DFT (r2SCAN) predicts that a vacant Si site near the boundary between Al2O3 and a Si(001) substrate (4.6 Å into the Si from interface 1, the upper (001) face of Si against Al2O3, at a site bonded to 4 Si) (remark: one site in one model; a metastable level in HSE06; a nearby site is lower; a lower state of another sort isn't counted; includes a wider rearrangement of the stack; not converged with the cell's size; the same calculation in HSE06 missed its lab check) has a 0/-1 trap level above the silicon valence band edge of 0.73 eV.